DFT results

Task: estimate the r²SCAN+rVV10 result for trigonal PdAu2Te6 (P-31m, no. 162).
Answer: mean Bader charge (Pd) -0.15 e, mean Bader charge (Au) -0.29 e and mean Bader charge (Te) 0.12 e

Task: estimate the r2SCAN meta-GGA result for Mn4AuS8 (F-43m).
Answer: mean Bader charge (Mn) 1.34 e, mean Bader charge (Au) 0.28 e and mean Bader charge (S) -0.71 e

Q: What does r2SCAN meta-GGA give for Mn2Cu (P-1)?
A: The mean Bader charge (Mn) is 0.29 e and the mean Bader charge (Cu) is -0.58 e.

Q: What does r²SCAN+rVV10 give for triclinic C18H14N2O4 (P-1, no. 2)?
A: The mean Bader charge (C) is 0.30 e, the mean Bader charge (H) is 0.16 e, the mean Bader charge (O) is -1.25 e and the mean Bader charge (N) is -1.34 e.

Task: estimate the r2SCAN meta-GGA result for Ta3IrAl2C (Fd-3m).
Answer: mean Bader charge (Ta) 1.13 e, mean Bader charge (Ir) -4.22 e, mean Bader charge (Al) 1.49 e and mean Bader charge (C) -2.13 e

Task: estimate the r²SCAN+rVV10 result for triclinic C12H14O10 (P-1, no. 2).
Answer: mean Bader charge (C) 0.65 e, mean Bader charge (H) 0.32 e and mean Bader charge (O) -1.23 e

Task: estimate the r2SCAN meta-GGA result for cubic ScMgAuGa (F-43m, no. 216).
Answer: mean Bader charge (Sc) 1.53 e, mean Bader charge (Mg) 1.59 e, mean Bader charge (Au) -1.99 e and mean Bader charge (Ga) -1.13 e

Q: What does r²SCAN+U+rVV10 give for monoclinic RbCoRhCl6 (C2, no. 5)?
A: The mean Bader charge (Rb) is 0.89 e, the mean Bader charge (Co) is 1.27 e, the mean Bader charge (Rh) is 1.04 e and the mean Bader charge (Cl) is -0.53 e.

Q: What does r²SCAN+rVV10 give for monoclinic BaAgInSe3 (P2_1/m, no. 11)?
A: The mean Bader charge (Ag) is 0.19 e, the mean Bader charge (Ba) is 1.45 e, the mean Bader charge (In) is 1.25 e and the mean Bader charge (Se) is -0.96 e.

Task: estimate the r²SCAN+rVV10 result for triclinic C6H15ClN4O2 (P1, no. 1).
Answer: mean Bader charge (C) 0.72 e, mean Bader charge (H) 0.28 e, mean Bader charge (O) -1.29 e, mean Bader charge (N) -1.28 e and mean Bader charge (Cl) -0.77 e

Q: What does r²SCAN+rVV10 give for monoclinic TlGa3Cl8 (C2/m, no. 12)?
A: The mean Bader charge (Tl) is 0.81 e, the mean Bader charge (Ga) is 1.37 e and the mean Bader charge (Cl) is -0.61 e.

Task: estimate the r2SCAN meta-GGA result for orthorhombic Mn3Fe (Amm2, no. 38).
Answer: mean Bader charge (Mn) 0.07 e and mean Bader charge (Fe) -0.20 e

Q: What does r²SCAN+rVV10 give for tetragonal In11Se16 (P-4m2, no. 115)?
A: The mean Bader charge (In) is 1.20 e and the mean Bader charge (Se) is -0.82 e.

Q: What does r2SCAN meta-GGA give for ScNi15Zn4 (P4/mmm)?
A: The mean Bader charge (Sc) is 1.49 e, the mean Bader charge (Ni) is -0.18 e and the mean Bader charge (Zn) is 0.31 e.

Task: estimate the r2SCAN meta-GGA result for monoclinic Ca2PaNpO8 (P2/m, no. 10).
Answer: mean Bader charge (Ca) 1.62 e, mean Bader charge (Pa) 2.96 e, mean Bader charge (Np) 2.91 e and mean Bader charge (O) -1.14 e

Task: estimate the r2SCAN meta-GGA result for Ru4Ga3Al (Pmmm).
Answer: mean Bader charge (Ru) -0.92 e, mean Bader charge (Ga) 0.54 e and mean Bader charge (Al) 2.08 e

Task: estimate the r2SCAN meta-GGA result for orthorhombic Fe2Ni3Rh (Cmmm, no. 65).
Answer: mean Bader charge (Fe) 0.48 e, mean Bader charge (Ni) -0.15 e and mean Bader charge (Rh) -0.52 e

Q: What does r²SCAN+rVV10 give for rhombohedral K2AuAsI6 (R3, no. 146)?
A: The mean Bader charge (K) is 0.85 e, the mean Bader charge (Au) is -0.03 e, the mean Bader charge (As) is 0.63 e and the mean Bader charge (I) is -0.38 e.

Q: What does r2SCAN meta-GGA give for monoclinic La4RuAu3 (Pm, no. 6)?
A: The mean Bader charge (La) is 1.37 e, the mean Bader charge (Ru) is -1.35 e and the mean Bader charge (Au) is -1.37 e.

Task: estimate the r2SCAN meta-GGA result for monoclinic RbAu(N3)4 (C2/c, no. 15).
Answer: mean Bader charge (Rb) 0.91 e, mean Bader charge (Au) 0.99 e and mean Bader charge (N) -0.16 e

Task: estimate the r2SCAN meta-GGA result for orthorhombic YbNiGe2 (Immm, no. 71).
Answer: mean Bader charge (Yb) 1.43 e, mean Bader charge (Ni) -0.51 e and mean Bader charge (Ge) -0.46 e

Q: What does r2SCAN meta-GGA give for trigonal ZrNiPdAl (P-3m1, no. 164)?
A: The mean Bader charge (Zr) is 1.69 e, the mean Bader charge (Ni) is -1.55 e, the mean Bader charge (Pd) is -1.72 e and the mean Bader charge (Al) is 1.58 e.

Task: estimate the r2SCAN meta-GGA result for V2CuSb3 (P-4m2).
Answer: mean Bader charge (V) 0.93 e, mean Bader charge (Cu) -0.23 e and mean Bader charge (Sb) -0.54 e

Task: estimate the r2SCAN meta-GGA result for orthorhombic KCoNp2S4 (Cmcm, no. 63).
Answer: mean Bader charge (K) 0.83 e, mean Bader charge (Co) 0.58 e, mean Bader charge (Np) 1.83 e and mean Bader charge (S) -1.27 e

Task: estimate the r2SCAN meta-GGA result for orthorhombic Li4Ra3P4 (Immm, no. 71).
Answer: mean Bader charge (Li) 0.87 e, mean Bader charge (Ra) 1.29 e and mean Bader charge (P) -1.84 e

Q: What does r2SCAN meta-GGA give for monoclinic Mg2CrTiN4 (P2/m, no. 10)?
A: The mean Bader charge (Mg) is 1.72 e, the mean Bader charge (Cr) is 1.72 e, the mean Bader charge (Ti) is 2.06 e and the mean Bader charge (N) is -1.81 e.

Task: estimate the r2SCAN meta-GGA result for cubic Rb4PbPa3O12 (Im-3m, no. 229).
Answer: mean Bader charge (Rb) 0.85 e, mean Bader charge (Pb) 2.10 e, mean Bader charge (Pa) 2.95 e and mean Bader charge (O) -1.20 e

Q: What does r2SCAN meta-GGA give for tetragonal Y5Ni2Pt (I4/mcm, no. 140)?
A: The mean Bader charge (Y) is 1.38 e, the mean Bader charge (Ni) is -1.89 e and the mean Bader charge (Pt) is -3.09 e.

Task: estimate the r²SCAN+rVV10 result for La4YSe7 (Cm).
Answer: mean Bader charge (La) 1.80 e, mean Bader charge (Y) 1.91 e and mean Bader charge (Se) -1.30 e

Q: What does r2SCAN meta-GGA give for monoclinic Sr2PtRuO6 (C2/m, no. 12)?
A: The mean Bader charge (Sr) is 1.62 e, the mean Bader charge (Pt) is 1.13 e, the mean Bader charge (Ru) is 2.11 e and the mean Bader charge (O) is -1.08 e.

Q: What does r2SCAN meta-GGA give for orthorhombic Ho3Ir2Ge3 (Cmcm, no. 63)?
A: The mean Bader charge (Ho) is 1.61 e, the mean Bader charge (Ir) is -1.55 e and the mean Bader charge (Ge) is -0.58 e.

Q: What does r2SCAN meta-GGA give for cubic Y4Ir7Ge6 (Im-3m, no. 229)?
A: The mean Bader charge (Y) is 1.80 e, the mean Bader charge (Ir) is -1.00 e and the mean Bader charge (Ge) is -0.03 e.